According to PBEsol, trigonal cadmium germanium nitride (CdGeN2) (P3m1, no. 156) (+2% biaxial strain parallel to (10-10)) has an electronic DOS g(E_F) of 0.111 states/eV per atom, an energy relative to the unstrained structure of 7.778 meV per atom and a mean in-plane stress σ_∥ (positive = tensile) of 4.615 GPa.
According to r²SCAN, alpha-Ta2C (P-3m1) has an electronic DOS g(E_F) of 0.225 states/eV per atom and an average Fermi velocity of 4.781 10⁵ m/s.
At the PBE level, SbNbSe4 (Cmmm) shows an electronic DOS g(E_F) of 0.329 states/eV per atom.
At the PBE+D3(BJ) level, monoclinic Fe1 Nb1 Se4 (Cm, no. 8) ((100) plane strained biaxially by +1%, remaining dimensions unchanged) shows an electronic DOS g(E_F) of 0.313 states/eV per atom, an energy relative to the unstrained structure of 2.173 meV per atom and a mean in-plane stress σ_∥ (positive = tensile) of 1.754 GPa.